## m-ZrO2(-111) hydroxylated with 4.5 bridging OH nm⁻², reaction HfCl4 → HfCl3* + Cl*, 1.33 nm² supercell
r2SCAN+rVV10 results
remark: an unconfirmed saddle; the saddle may be that of another motion
Hf–O separation at the saddle point for the bond that forms: 2.11 Å
Cl–Zr separation at the saddle point for the bond that forms: 2.49 Å
Hf–Cl separation at the saddle point for the bond that breaks: 3.48 Å
lower bound for the imaginary normal-mode frequency of the first-order saddle point: 38 1/cm

## SiO2(101) surface (α-cristobalite) bearing 4.9 OH/nm² as single silanols, reaction O-Hf(MeCp)2(OMe)* + H2O → O-Hf(MeCp)2(OH)* + MeOH (co-reactant's ligand exchange; following O-H* + Hf(MeCp)2Me(OMe) → O-Hf(MeCp)2(OMe)* + CH4; the grafted Hf is bonded to one O of the surface), 1.63 nm² surface cell
r2SCAN+rVV10 results
TS distance between the Hf and O atoms that become bonded: 2.49 Å
distance between H and O at the transition state, the shorter of two bonds the reaction forms: 1.19 Å
TS bond distance H-O, longer of the two bonds formed in the reaction: 1.52 Å
TS bond length of the shorter of the two O–H bonds that are cleaved: 1.01 Å
TS bond length of the longer of the two O–H bonds that are cleaved: 1.22 Å
R(Hf-O) in the transition-state geometry, bond broken: 2.17 Å

## bare hexagonal La2O3(0001), reaction HfCl4 → HfCl3* + Cl* (dissociative adsorption), 1.20 nm² surface cell
r2SCAN+rVV10 results
remark: the saddle may be that of another motion
TS distance between the Hf and O atoms that become bonded: 1.86 Å
TS distance between the Cl and La atoms that become bonded: 3.00 Å
R(Hf-Cl) in the transition-state geometry, bond broken: 4.01 Å
lower bound on the size of the imaginary frequency along the reaction coordinate at the TS: 24 1/cm

## amorphous Al2O3 with 7.2 OH per nm², reaction HfCl4 → HfCl3* + Cl*, 1.11 nm² cell
r2SCAN+rVV10 results
remark: one patch of a glass that a learned potential made; other bonds change too; the slab has a lower form
Hf–O separation at the saddle point for the bond that forms: 2.27 Å
Cl–Al separation at the saddle point for the bond that forms: 2.16 Å
Hf–Cl separation at the saddle point for the bond that breaks: 3.43 Å
lower bound for the imaginary normal-mode frequency of the first-order saddle point: 38 1/cm